First-principles data

compound; symmetry; case; functional; remark; result
Al9Mo2Ti; No. 69; -; HISS; -; "density of states within about 0.4 eV of the Fermi level 0.227 states/eV per atom; shear modulus (Hill average) 113.3 GPa; Young's modulus (Hill average) 270.1 GPa; Poisson's ratio (Hill average) 0.192; longitudinal speed of sound in a polycrystal 8.128 km/s; transverse speed of sound in a polycrystal 5.019 km/s"
IrAlO4; I41md; -; r²SCAN; -; density of states within about 0.4 eV of the Fermi level 0.296 states/eV per atom
Nb3C2; No. 127; -; GGA-PBEsol; -; density of states within about 0.4 eV of the Fermi level 0.446 states/eV per atom
In2ZnY3; No. 123; -; HSE; -; "density of states within about 0.4 eV of the Fermi level 0.444 states/eV per atom; highest zone-centre vibration of the computed cell 191.4 cm⁻¹"
In5ZnRh4La2; No. 65; -; GGA-PBEsol; doubtful; density of states within about 0.4 eV of the Fermi level 0.669 states/eV per atom
MoSi5C6; No. 156; -; HSE; -; density of states within about 0.4 eV of the Fermi level 0.117 states/eV per atom
Ru3NiNb8; No. 12; -; r²SCAN; -; "density of states within about 0.4 eV of the Fermi level 0.926 states/eV per atom; highest zone-centre vibration of the computed cell 252.0 cm⁻¹"
Al2ZrZn3Ir6; No. 71; (100) biaxial strain, ε = +1.5%; HISS; -; "density of states within about 0.4 eV of the Fermi level 0.163 states/eV per atom; energy relative to the unstrained cell 8.746 meV/atom; mean in-plane stress, positive in tension 6.458 GPa"
ScAl3; R-3m; on the lattice of YAl3; LDA; -; density of states within about 0.4 eV of the Fermi level 0.413 states/eV per atom
AlFe3Si2; No. 123; -; LDA; -; density of states within about 0.4 eV of the Fermi level 0.632 states/eV per atom
GaFe3Sb2; No. 191; -; GGA-PBEsol; -; "density of states within about 0.4 eV of the Fermi level 0.950 states/eV per atom; shear modulus (Hill average) 53.69 GPa; Young's modulus (Hill average) 141.6 GPa; elastic constant C11 202.3 GPa; elastic constant C12 127.1 GPa; elastic constant C13 69.89 GPa"
Co2NiCu3Zn3Al3; Cmm2; -; r2SCAN+rVV10; -; "density of states within about 0.4 eV of the Fermi level 0.300 states/eV per atom; spin polarisation near the Fermi level -1.39 %; largest spin moment on one atom 1.126 μB; energy of mixing from NiCuZnAl and CoCuZnAl in the P4mm structure -7.387 meV/atom"
Y2AsO2; No. 139; -; HSE; -; "density of states within about 0.4 eV of the Fermi level 0.133 states/eV per atom; highest zone-centre vibration of the computed cell 645.7 cm⁻¹"
Sr5CaMg2Ag4; I4/mmm; on the lattice of BaSr5Mg2Ag4; HISS; -; density of states within about 0.4 eV of the Fermi level 0.689 states/eV per atom
BiNi4Dy4Sb3; No. 215; -; r²SCAN; doubtful; density of states within about 0.4 eV of the Fermi level 1.346 states/eV per atom
Zr3S2Se2Te2; No. 12; -; SCAN+rVV10; -; density of states within about 0.4 eV of the Fermi level 0.180 states/eV per atom
AgKTe; No. 189; -; GGA-PBEsol; -; density of states within about 0.4 eV of the Fermi level 0.156 states/eV per atom
Nb2CSeTe; No. 8; -; rVV10; -; "density of states within about 0.4 eV of the Fermi level 0.299 states/eV per atom; highest zone-centre vibration of the computed cell 559.7 cm⁻¹"
NiIrWSi3; No. 25; -; rVV10; -; density of states within about 0.4 eV of the Fermi level 0.563 states/eV per atom
Ca3Mg2SrBa6; No. 44; -; GGA-PBEsol; -; "density of states within about 0.4 eV of the Fermi level 1.286 states/eV per atom; shear modulus (Hill average) 7.23 GPa; Young's modulus (Hill average) 18.23 GPa; highest zone-centre vibration of the computed cell 132.4 cm⁻¹; energy of mixing from Ba2SrCa and Ba2MgCa in the F-43m structure 20.78 meV/atom; Poisson's ratio (Hill average) 0.261"
Al3Mg; No. 69; -; HSE12; -; density of states within about 0.4 eV of the Fermi level 0.320 states/eV per atom
CuZnPb4O6; No. 12; using the Ba4ZnCuO6 cell parameters; AM05; doubtful: the run may have ended in a false, metastable or unconverged electronic or spin state; "density of states within about 0.4 eV of the Fermi level 0.269 states/eV per atom; largest spin moment on one atom 0.000 μB"
AlB2-type TiB2; -; -; HSE12s; -; density of states within about 0.4 eV of the Fermi level 0.115 states/eV per atom
ordered TaGe0.25Si1.75; No. 25; -; GGA-PBEsol; -; "density of states within about 0.4 eV of the Fermi level 0.284 states/eV per atom; shear modulus (Hill average) 156.6 GPa; Young's modulus (Hill average) 367.9 GPa; Poisson's ratio (Hill average) 0.175; longitudinal speed of sound in a polycrystal 6.493 km/s; transverse speed of sound in a polycrystal 4.075 km/s"